## glassy ZrO2, one H2O molecule
r2SCAN on r2SCAN+rVV10 geometries results
remark: not checked against measurements; a learned potential made the glass; for the intact gas, which may also react with the glass
binding energy at the deepest site in the host (free gas as zero, negative if bound, median across 5 cells): -0.61 eV

## chlorine-covered silicon (001)-2×1 surface with its in-plane lattice parameter changed by −1.5%, reaction Sn (second layer) + Si (top layer) → Sn (top layer) + Si (second layer) (direct exchange between the top two layers; the two bonded atoms swap places directly, with no adatom or vacancy to help), 2.29 nm² cell
r2SCAN+rVV10 results
remark: not checked against measurements
net energy change on reaction, ΔE: -0.05 eV

## the gas-phase reaction ZnF(OH) → ZnF + OH
ωB97M-V//PBE0-D3(BJ) results
remark: not checked against measurements
ΔH_diss(298 K) of the bond: 402.6 kJ/mol
Gibbs free energy change of the reaction at 298 K and 1 bar: 361 kJ/mol
Gibbs free energy change of the reaction at 500 K and 1 bar: 332 kJ/mol
Gibbs free energy change of the reaction at 700 K and 1 bar: 304 kJ/mol

## surface reaction AlH(CH3)2* + TiBr4* → AlH(CH3)2Br* + TiBr3* on the Al-terminated γ-TiAl(110) surface
harmonic transition-state theory on RPBE//rev-vdW-DF2 results
remark: may include the slab's own magnetism; the barrier may be too low, as DFT didn't follow the whole path
base-10 logarithm of the per-site forward rate constant in s⁻¹ at 200 °C and unit coverages: -1.6
base-10 logarithm of the per-site forward rate constant in s⁻¹ at 300 °C and unit coverages: 0.9
base-10 logarithm of the per-site forward rate constant in s⁻¹ at 400 °C and unit coverages: 2.6

## amorphous HfO2 with 6.7 OH per nm², pyridine adsorbed, 1.19 nm² cell
transition-state theory on optB88-vdW//r2SCAN+rVV10 results
remark: not checked against measurements; one patch of a glass that a learned potential made
Arrhenius activation energy E_a,des for desorption of the intact molecule, T = 250 °C: 1.28 eV
log10 of the rate coefficient for molecular desorption in s⁻¹ at 150 °C: 1.8
log10 of the rate coefficient for molecular desorption in s⁻¹ at 250 °C: 4.7
log10 of the rate coefficient for molecular desorption in s⁻¹ at 350 °C: 6.7
log10 of the rate coefficient for molecular desorption in s⁻¹ at 450 °C: 8.1

## (0001) face of bare ruthenium, ordered monolayer of the thiol C11H22S (R-SH → RS* + ½ H2, R = undec-10-enyl)
BEEF-vdW on rev-vdW-DF2 geometries results
remark: not checked against measurements; a small difference, which magnifies errors
differential reaction energy per molecule from 3.97 to 4.54 molecules/nm² (negative = favorable): -2.5 eV
differential reaction energy per molecule from 4.54 to 5.29 molecules/nm² (negative = favorable): -3.4 eV

## BP [F-43m], Bi on P's site at the coherent twin boundary on (111), a rotation twin, charge 0
HSE06 on r2SCAN geometries (VASP) results
remark: not checked against measurements
segregation energy at the site closest to the fault plane (negative = bound): -0.163 eV

## amorphous SiO2 with 4.1 OH per nm², band of the rock of CH3 bonded to C (mixed with the C-C stretch of CH2 bonded to C and Si; wag of CH2 bonded to C and Si; the higher in wavenumber of 2 such; one mode per cell) at the reacting site after the step O-H* + Si(nPr)Cl3 → O-Si(nPr)Cl2* + HCl, 1.5 nm² cell
rev-vdW-DF2 results
remark: not checked against measurements; one small patch, and a learned potential made the glass; the product may have lower forms
integrated IR absorption intensity per cell, polarised along the surface normal: 1.5 km/mol